1. CsZnF3 (space group Pm-3m): HSE06 calculated bandgap 6.25 eV
2. RbTaWO<sub>6</sub> (space group Imma): r2SCAN+rVV10 calculated bandgap 3.28 eV; vs expt.: RbTaWO6 (Fd-3m): band gap 3.8 eV (powder)